First-principles data

When Nb3CrAl2B2 [P3m1] is calculated with HSE06, the density of states within about 0.2 eV of the Fermi level is 0.359 states/eV per atom.

When hexagonal ZnLaGe [P6$_{3}$/mmc] is calculated with HSE06, the density of states within about 0.2 eV of the Fermi level is 0.566 states/eV per atom, the shear modulus (Hill average) is 58.62 GPa, the Young's modulus (Hill average) is 139.5 GPa, the elastic constant C11 is 170.4 GPa, the elastic constant C12 is 40.77 GPa and the elastic constant C13 is 37.63 GPa.

When cubic Co$_{5}$Zr [F$\bar{4}$3m] (uniaxially strained by -1.2% along [111]) is calculated with PBEsol, the density of states within about 0.2 eV of the Fermi level is 1.298 states/eV per atom, the spin polarisation near the Fermi level is -71.17 %, the largest spin moment on one atom is 1.655 μB, the magnetocrystalline anisotropy (positive for an easy axis) is -0.020 meV/atom, the magnetocrystalline anisotropy per volume (positive for an easy axis) is -0.265 MJ/m³ and the orbital moment of the most magnetic element is 0.072 μB.

When cubic BiSc$_{3}$N [Pm$\bar{3}$m] is calculated with r2SCAN+SOC, the density of states within about 0.2 eV of the Fermi level is 0.794 states/eV per atom.

We ran SG4 on orthorhombic Cu$_{5}$Au$_{2}$Ni [Pmmm] and found that its density of states within about 0.2 eV of the Fermi level is 0.375 states/eV per atom.

We ran HSE06 on tetragonal AuNb [P4/mmm] and found that its density of states within about 0.2 eV of the Fermi level is 0.499 states/eV per atom and its mean Fermi velocity is 8.369 10⁵ m/s.

We ran r2SCAN+SOC on cubic Bi$_{2}$SnCd [Fm$\bar{3}$m] (at a pressure of 6 GPa) and found that its density of states within about 0.2 eV of the Fermi level is 0.575 states/eV per atom and its mean Fermi velocity is 7.728 10⁵ m/s.

We ran PBEsol on tetragonal VTaSi$_{2}$As$_{2}$ [P4mm] (+3.6% equibiaxial strain in (110), other strain components zero) and found that its density of states within about 0.2 eV of the Fermi level is 0.280 states/eV per atom, its energy relative to the unstrained cell is 46.40 meV/atom and its mean in-plane stress, positive in tension is 12.58 GPa.

We ran mBEEF on Pb2FeTaO6 [P4/mmm] (remark: not the ground state) and found that its density of states within about 0.2 eV of the Fermi level is 0.106 states/eV per atom and its spin polarisation near the Fermi level is -64.19 %.

We ran vdW-DF2 on monoclinic Ag$_{3}$Cl$_{5}$ [C2/m] (uniaxially strained by +3% along [010]) and found that its density of states within about 0.2 eV of the Fermi level is 0.366 states/eV per atom, its energy relative to the unstrained cell is 0.796 meV/atom and its uniaxial stress, positive in tension is 0.620 GPa.

When orthorhombic Cu$_{4}$AgPt$_{3}$ [Pmm2] (uniaxially strained by -1% along [010]) is calculated with HSE06, the density of states within about 0.2 eV of the Fermi level is 0.327 states/eV per atom, the energy relative to the unstrained cell is 0.403 meV/atom and the uniaxial stress, positive in tension is -0.780 GPa.

When BaPtZnGa2 [I-4m2] is calculated with BLYP, the density of states within about 0.2 eV of the Fermi level is 0.534 states/eV per atom.

We ran r2SCAN on tetragonal divanadium nitride [P4$_{2}$/mnm] and found that its density of states within about 0.2 eV of the Fermi level is 0.863 states/eV per atom.

When Ti3SiGe [Cmcm] is calculated with LDA, the density of states within about 0.2 eV of the Fermi level is 0.771 states/eV per atom.

We ran PBEsol on LaIn2 [P6/mmm] and found that its density of states within about 0.2 eV of the Fermi level is 0.627 states/eV per atom and its mean Fermi velocity is 4.669 10⁵ m/s.

When BaMgCu2P2 [P-3m1] (-1.5% biaxial strain in the (10-10) plane) is calculated with r2SCAN, the density of states within about 0.2 eV of the Fermi level is 0.068 states/eV per atom, the energy relative to the unstrained cell is 4.033 meV/atom and the mean in-plane stress, positive in tension is -2.153 GPa.

When cubic InCuCo$_{4}$ [F$\bar{4}$3m] (spin arrangement: tetrahedral) is calculated with LDA, the density of states within about 0.2 eV of the Fermi level is 1.727 states/eV per atom and the largest spin moment on one atom is 0.627 μB.

When trigonal TiTa$_{3}$C$_{2}$Si$_{2}$ [P3m1] is calculated with r2SCAN+SOC, the density of states within about 0.2 eV of the Fermi level is 0.360 states/eV per atom.

We ran MN15-L on tetragonal Ni$_{2}$PdTiGe$_{2}$ [P4mm] and found that its density of states within about 0.2 eV of the Fermi level is 0.658 states/eV per atom, its spin polarisation near the Fermi level is -22.90 % and its largest spin moment on one atom is 0.549 μB.

We ran MS0 on orthorhombic Pt$_{3}$Ag$_{2}$IrMo$_{2}$ [Pmm2] (uniaxially strained by -3% along [001]) and found that its density of states within about 0.2 eV of the Fermi level is 0.869 states/eV per atom.

When La2Cu2AlInGa4 [Pmm2] (-1.5% biaxial strain in the (100) plane) is calculated with r2SCAN, the density of states within about 0.2 eV of the Fermi level is 0.268 states/eV per atom, the energy relative to the unstrained cell is 5.123 meV/atom and the mean in-plane stress, positive in tension is -2.842 GPa.

We ran vdW-DF2 on orthorhombic Ru$_{2}$La$_{2}$MgLiSi$_{4}$ [C222] and found that its density of states within about 0.2 eV of the Fermi level is 0.847 states/eV per atom.

We ran HSE06 on tetragonal AlCu$_{3}$Ni [I4mm] (at a pressure of 7.5 GPa) and found that its density of states within about 0.2 eV of the Fermi level is 0.301 states/eV per atom.

When trigonal Al$_{3}$AgTi [P3m1] (at a pressure of 5 GPa) is calculated with r2SCAN, the density of states within about 0.2 eV of the Fermi level is 0.562 states/eV per atom.